formula; space group; functional; remark; result
Co5Be2B; I4/mmm; r²SCAN; the magnetic order is undecided; "largest site-resolved magnetic moment 2.18 μB; μ_0M 0.78 T; absolute value of the spin polarization at E_F 25 %; magnetic energy difference ΔE = E_other − E_FM (lowest-energy other order) 3 meV per magnetic atom"
Mn3V2WO9; P6_3cm; r²SCAN; the magnetic order is undecided; "largest site-resolved magnetic moment 4.01 μB; μ_0M 0.00 T"